First-principles data

We ran DFT-LDA on VSn₂ (space group P6₄22, hexagonal) and found that its density of electronic states g(E) within roughly 0.2 eV on either side of the Fermi level is 0.867 states/eV per atom, its spin polarisation near the Fermi level is 11.20 % and its maximum spin magnetic moment on a single atom is 0.209 μB.
We ran BEEF-vdW on HfTiNb₂Co₂Si₄ (space group Cm, monoclinic) and found that its computed electronic band gap is 0.00 eV.
We ran HSE12 on α-MoB2 (space group P6/mmm) and found that its density of electronic states g(E) within roughly 0.4 eV on either side of the Fermi level is 0.366 states/eV per atom.
We ran r2SCAN meta-GGA on Ti3Co2Al3 (space group P-62m) and found that its cell volume per atom is 14.5 Å³/atom.
We ran HSE06 hybrid DFT on the (101) surface of Cs2TeI4 (space group I4/mmm) (6.4 Å film) and found that its computed electronic band gap is 2.66 eV.
When Nb₂MoSe₂Te₄ (space group P3m1, trigonal) is calculated with r2SCAN+rVV10, the density of electronic states g(E) within roughly 0.4 eV on either side of the Fermi level is 0.596 states/eV per atom.
We ran DFT-LDA on Ru substituting for Ca in Ca2Nb2O7 (space group Fd-3m) (1 in 8) and found that its total magnetic moment per cell is 4.032 μB and its maximum spin magnetic moment on a single atom is 3.023 μB.
When the neutral Hg vacancy in Cd₂HgSe₃ (space group P2₁, monoclinic) (24-atom supercell) is calculated with HSE06 hybrid DFT (remark: doubtful), the total magnetic moment per cell is 0.500 μB and the maximum spin magnetic moment on a single atom is 0.147 μB.
When a (1 0 0)-oriented surface of Pd₇GaAs₂ (space group I4/mmm, tetragonal) (3.9 Å thin film) is calculated with GGA-PBEsol, the surface formation energy is 1.30 J m⁻².
We ran GGA-PBEsol on Y3Au5 (space group P-62m) and found that its length of lattice vector a is 7.280 angstrom, its unit-cell edge length c is 3.736 angstrom, its ρ is 12.12 g/cm^3, its average distance from each atom to its closest neighbor is 2.900 angstrom and its mean interatomic distance between yttrium and its 8 nearest neighbouring atoms is 2.998 angstrom.
We ran OFR2 on the (100) surface of TiCu4 (space group I4/m) (8.7 Å film) and found that its density of electronic states g(E) within roughly 0.2 eV on either side of the Fermi level is 0.635 states/eV per atom.
We ran GGA-PBEsol on a neutral Pd-on-Sn antisite (5-fold site) in Ba₂ScPd₄Sn₃ (space group P4̄m2, tetragonal) (30-atom supercell) and found that its density of electronic states g(E) within roughly 0.4 eV on either side of the Fermi level is 0.666 states/eV per atom.
When a Nb atom occupying a Co lattice site in L12 TaCo₃ (space group Pm3̄m, cubic) (1-in-24 replacement) is calculated with GGA-PBEsol, the length of lattice vector a is 3.617 angstrom, the average nearest-neighbor distance at the 12-coordinate dopant site is 2.624 angstrom and the ΔV_atom/V_atom is 2.511 %.
We ran GGA-PBEsol on a Pt atom occupying a Pd lattice site in LaPdCuSn₂ (space group Cmme, orthorhombic) (1-in-6 replacement) and found that its substitutional energy is -0.21 eV.
When Ti₂Pt₂Co₃Cu (space group Pm, monoclinic) is calculated with EAM (force field), the transverse elastic wave velocity in the polycrystal is 1.948 km/s and the Debye characteristic temperature from elastic data is 275.7 K.
We ran HSE06 hybrid DFT on the (111) surface of Mg2C (space group Fm-3m) (15.7 Å film) and found that its ionization energy is 3.25 eV.